Simulation summary

With r2SCAN+U, we obtain for the cobalt vanadium oxide CoVO4 in Cc, No. 9 a cell volume per atom of 9.3 Å³/atom.
With DFT-r2SCAN, we obtain for CeCmO4 in I4_1/amd, No. 141 a largest local moment of 5.79 μ_B, a μ0M of 0.00 T and an energetic preference for ferromagnetism over the lowest-lying alternative ordering of -28 meV per magnetic atom.
Calculations on Ti5Be2MgCN6 in R3m, No. 160 with DFT-r2SCAN yield a net magnetic moment μ of 0.00 μB per atom.
Calculations on CdCs2GeTe4 in Fddd, No. 70 with DFT-HSE06 yield a theoretical smallest valence-to-conduction band separation at the same k-point of 1.59 eV and a theoretical band gap in the presence of spin-orbit coupling of 1.36 eV.